DFT results

| crystal | symmetry | system | theory | remark | result |
|---|---|---|---|---|---|
| (CH3)3CN(ads) on Si-terminated t-MoSi2(112) (N precoverage = 7.3 nm⁻²) | - | surface cell area 1.24 nm² | optB88-vdW//rev-vdW-DF2 | the same calculation in rev-vdW-DF2 missed its lab check on clean surfaces; the surface itself rearranges; an adsorbed state may be short-lived; the layer has a lower arrangement that the search missed; may include a further rebuilding of the surface | energy of formation from CH4(g), NH3(g) and H2(g) 1.97 eV; adsorption energy relative to that on the clean surface (positive = destabilized) 0.38 eV |
| elementary step NH2* + * → NH* + H* on Rh(211) | - | - | RPBE//rev-vdW-DF2 | not checked against measurements | reaction energy with each species adsorbed separately 0.34 eV |
| wurtzite Al0.75Sc0.25N with Mg on 8.33% of the cation sites and Ti on 8.33% of the cation sites | - | stress-free, one quasi-random Al28Sc12Ti4Mg4N48 cell, single domain | r²SCAN+rVV10 | not checked against measurements | piezoelectric stress coefficient e33 2.57 C/m²; piezoelectric stress coefficient e31 -0.69 C/m²; piezoelectric stress coefficient e15 -0.22 C/m²; clamped-film piezoelectric coefficient e31,f -2.40 C/m² |
| adsorbed O2 on amorphous InGaZnO4 at an OH coverage of 6.9 groups per nm² | - | adsorbed without dissociation, 0.86/nm² | ωB97M-V//r²SCAN+rVV10 | not checked against measurements; one small patch, and a learned potential made the glass; the surface is metastable, as it has a lower form | Ead (negative values indicate attraction to the surface) -0.19 eV |
| bare TiN(100) | - | intact adsorbed EtCOOH, coverage 0.86 per nm² | r²SCAN on r²SCAN+rVV10 geometries | at best metastable, as a reacted form is lower | work function of the adsorbate-covered surface 2.34 eV |
| 2×1-reconstructed clean Si(001) | - | reaction Si2H6(g) → Si2H5* + H* (dissociative adsorption; Si2H5 goes to the P atom and H to the Si atom) at the two atoms of one dimer (bare Si and bare P), 2.36 nm² surface cell | r²SCAN+rVV10 | this method missed its lab check on barriers | transition-state energy relative to the adsorbed state 0.55 eV; TS energy vs. separated reactants -0.01 eV; reverse activation barrier Ea(rev) 1.61 eV; overall energy barrier (largest rise from any state to a later one) 0.55 eV |
| pristine InP (110) facet | - | C atom (in C6H18HfN3; bonded to 3 H and N; one of 6 alike) of the adsorbed product of the step Hf(NMe2)4 → Hf(NMe2)3* + NMe2*, adsorbate coverage of 0.68 per nm² | HSE06 ΔSCF on r²SCAN+rVV10 geometries | its lab check passed, but had no case like this; the product may have lower forms | C 1s XPS peak position on a binding-energy scale zeroed at the adsorbate-free surface's vacuum level and calibrated with one measured line 290.91 eV |
| all-amorphous SiO2-on-InGaZnO4 stack | - | In atom (bonded to 6 O at 2.11 to 2.26 Å; 2.5 Å from the defect's centre; 6.5 Å into the amorphous InGaZnO4 from the interface) at an O vacancy with added H (charge +3; 6.3 Å into the amorphous InGaZnO4 from the interface) in a stack | r²SCAN ΔSCF on HSE06 geometries | atoms' shifts narrowly missed their lab check; one small model of the interface; includes a wider rearrangement of the stack; atoms move off their sites; the passivant doesn't stay bonded at the defect | EB(In 3d, with defect) − EB(In 3d, same atom without defect) 0.82 eV |
| reaction CHCHCCH* + O* → CHCHCC* + OH* on the Ru(10-15) surface | - | - | optB88-vdW//rev-vdW-DF2 | not checked against measurements | reaction energy with each species adsorbed separately 0.11 eV |
| amorphous In-Ga-Zn-O (In:Ga:Zn = 1:1:4) | - | O atom (bonded to 3 In and 1 Zn; 3.60 Å from the defect) at interstitial H (charge -1; as a hydroxyl; nearest metals Zn at 2.2 Å, Zn at 2.7 Å, In at 2.7 Å, Zn at 2.7 Å and Zn at 2.8 Å) | HSE06 on r²SCAN geometries | such values missed their lab check; a learned potential made the glass; it may ionize in a larger cell; metals trap two of the electrons, and in HSE06 such forms are almost never as stable as charge +1 | ¹⁷O QCC (C_Q) -1.86 MHz |
| dissociation of adsorbed BN into adsorbed B and adsorbed N on Si-terminated RhSi(011) with the MnP structure (b < a < c setting) | - | - | r²SCAN+rVV10//rev-vdW-DF2 | the same calculation in rev-vdW-DF2 missed its lab check | ETS − EIS, with the adsorbed reactant as initial state 2.95 eV |
| SrCd2Ga2 | I4/mmm, tetragonal | r2SCAN-relaxed structure | r²SCAN + Boltzmann transport with a constant mean free path | this method missed its lab check | ordinary low-field Hall coefficient RH for B ∥ a at 295 K (negative for electrons) 2.25 ×10⁻¹⁰ m³/C; RH (ordinary, B → 0, B ∥ c, T = 295 K, negative if electron-like) 1.02 ×10⁻¹⁰ m³/C; orientationally averaged weak-field ordinary Hall coefficient at 295 K 1.84 ×10⁻¹⁰ m³/C |